{"formula": "(0001) GaSn3Zr5 surface", "sg": "P63/mcm", "xc": "r2SCAN", "surface energy per unit area [J m-2]": 1.70}
{"formula": "HfS2/PdSe2 vdW heterojunction", "xc": "r2SCAN+rVV10 with HSE06 band edges", "remark": "this method failed a lab check: barrier for holes", "VBO (bottom layer − the top layer) [eV]": 0.835}
{"formula": "CoSi2/CdTe(110) interface", "xc": "r2SCAN", "γ_int [J m-2]": 1.36}
{"formula": "Cu3O6Sc", "sg": "Cmmm", "xc": "r2SCAN", "average volume per atom [Å^3/atom]": 10.1}
{"formula": "NaErS2(10-14) deposited on Ge(110), lattice match 2", "xc": "r2SCAN+rVV10 with HSE06 band edges", "remark": "4f levels left out", "VBO (film − the substrate) [eV]": -2.10, "CBO (film − the substrate) [eV]": 0.372}
{"formula": "GeS2(001) deposited on Ge(111)", "xc": "r2SCAN+rVV10 with HSE06 band edges", "VBO (film − the substrate) [eV]": -2.07, "CBO (film − the substrate) [eV]": 0.720}
{"formula": "P63/mmc VP(10-10) on F-43m ZnTe(100)", "xc": "r2SCAN+rVV10 with HSE06 band edges", "remark": "this method failed a lab check: a barrier's change between two metals on one substrate", "n-type Schottky barrier height [eV]": 1.36, "p-type Schottky barrier height [eV]": 0.673}
{"formula": "ThCu2P2(0001)/BaNiF6(11-20)", "xc": "r2SCAN+rVV10", "work of separation W_sep [J m-2]": 0.775, "shortest distance across the interface [Å]": 2.04, "dipole-induced potential shift at the interface [eV]": -2.25}
{"formula": "GaAs–InAlP (In content 37.5%) heterointerface (substrate: GaAs(001))", "xc": "HSE06+SOC", "CBO (second layer − the first layer) [eV]": 0.0392, "VBO (first layer − the second layer) [eV]": 0.798, "calculated Eg(first layer) [eV]": 1.30, "calculated Eg(second layer) [eV]": 2.14}
{"formula": "film of SrHg(110) on ZrGeTe4(010)", "xc": "r2SCAN+rVV10 with HSE06 band edges", "remark": "this method failed a lab check: a barrier's change between two metals on one substrate", "n-type Schottky barrier height [eV]": -0.00254, "p-type Schottky barrier height [eV]": 0.641}
{"formula": "β-Al0.25In0.25Ga1.5O3–β-Al0.5In0.5GaO3 heterointerface (substrate: β-Al0.5In0.5GaO3(001))", "xc": "a dielectric-dependent hybrid+SOC", "CBO (second layer − the first layer) [eV]": 0.0367, "calculated Eg(first layer) [eV]": 4.77, "calculated Eg(second layer) [eV]": 4.66}
{"formula": "bilayer ZrNBr", "xc": "r2SCAN+rVV10", "remark": "this method failed a lab check: normal stiffness", "normal stiffness [GPa/nm]": 50.0}